Computed values

formula & symmetry & case & method & remark & principal ¹⁷⁷Hf hyperfine value (smallest in size) [MHz] & principal ¹⁷⁷Hf hyperfine value (middle in size) [MHz] & principal ¹⁷⁷Hf hyperfine value (largest in size) [MHz] \\
\hline
monoclinic HfO2 & P2_1/c & tungsten substitutional on hafnium, charge +1, spin 1/2, about C1 symmetry, nucleus: Hf with 7 O at 2.03 to 2.24 Å, 3.3 Å from the atom with the most spin & HSE06 hybrid DFT & hardly checked against measurements for such a metal; the isotropic part lacks core polarization & 9.04 & 9.43 & 10.7 \\
HfZrO4 & Pc & germanium substitutional on hafnium, polar orthorhombic phase, Hf and Zr in alternate (001) planes, charge +1, spin 1/2, about C1 symmetry, nucleus: Hf with 7 O at 2.09 to 2.25 Å, 3.7 Å from the atom with the most spin & HSE06 hybrid DFT & the isotropic part lacks core polarization & -7.43 & -7.93 & -8.18 \\